Calculated properties

| crystal | case | method | remark | NQCC C_Q for ¹⁷O [MHz] |
|---|---|---|---|---|
| low-density amorphous InGaZnO₄ (5.53 g/cm³) | O atom (bonded to 1 In and 2 Ga; 3.13 Å from the defect) at an O vacancy holding two H (charge 0; as two H on metals; the missing O was bonded to 3 In and 1 Ga; nearest metals Ga at 1.9 Å, In at 2.3 Å, In at 2.4 Å, In at 2.8 Å and In at 3.6 Å) | LAK on r2SCAN geometries | such values missed their lab check; a learned potential made the glass; includes a lasting rearrangement of the glass | 3.87 |